{"compound": "trigonal AgLuTe2", "space_group": "P-3m1, No. 164", "method": "HSE06", "calculated minimum direct energy gap [eV]": 2.00}
{"compound": "rhombohedral AcCs3F6", "space_group": "R3, No. 146", "method": "HSE06", "calculated minimum direct energy gap [eV]": 7.43}
{"compound": "rhombohedral CrFeMn2O6", "space_group": "R3, No. 146", "method": "r²SCAN", "calculated minimum direct energy gap [eV]": 0.07}
{"compound": "monoclinic HgAgI3", "space_group": "Cc, No. 9", "method": "HSE06", "calculated minimum direct energy gap [eV]": 2.22}
{"compound": "monoclinic Hg2P2Se6", "space_group": "C2/c, No. 15", "method": "HSE06", "calculated minimum direct energy gap [eV]": 1.92}
{"compound": "tetragonal NiCs2F5", "space_group": "P4/mmm, No. 123", "method": "r²SCAN", "calculated minimum direct energy gap [eV]": 1.49}
{"compound": "tetragonal MnRb3Br5", "space_group": "I4/mcm, No. 140", "method": "r²SCAN+U+rVV10", "calculated minimum direct energy gap [eV]": 4.32}
{"compound": "monoclinic CrKO3F", "space_group": "Cc, No. 9", "method": "HSE06", "calculated minimum direct energy gap [eV]": 4.18}
{"compound": "K2PdS2", "space_group": "Immm", "method": "HSE06", "calculated minimum direct energy gap [eV]": 2.84}
{"compound": "monoclinic ThBa2O4", "space_group": "C2/m, No. 12", "method": "HSE06", "calculated minimum direct energy gap [eV]": 4.41}
{"compound": "trigonal Ca2SrF6", "space_group": "P-3m1, No. 164", "method": "HSE06", "calculated minimum direct energy gap [eV]": 9.45}
{"compound": "tetragonal CaB2H8", "space_group": "P-42m, No. 111", "method": "HSE06", "calculated minimum direct energy gap [eV]": 6.37}
{"compound": "tetragonal CsClO4", "space_group": "I41/amd, No. 141", "method": "PBE0", "calculated minimum direct energy gap [eV]": 8.39, "crystallographic density Dx [g/cm³]": 3.30, "energy above the convex hull of competing phases [meV/atom]": 58, "observed": "CsClO4 (phase not stated): density = 3.327 g/cm³ (277 K, orthorhombic)"}
{"compound": "K2C2O4", "space_group": "Pbam", "method": "HSE06", "calculated minimum direct energy gap [eV]": 4.43}
{"compound": "trigonal Li2SiF6", "space_group": "P-31m, No. 162", "method": "HSE06", "calculated minimum direct energy gap [eV]": 11.16, "crystallographic density Dx [g/cm³]": 3.13, "energy above the convex hull of competing phases [meV/atom]": 40, "observed": "Li2SiF6 (hexagonal, P321): density = 2.8 g/cm³"}
{"compound": "rhombohedral AuOCl", "space_group": "R-3, No. 148", "method": "HSE06", "calculated minimum direct energy gap [eV]": 2.54}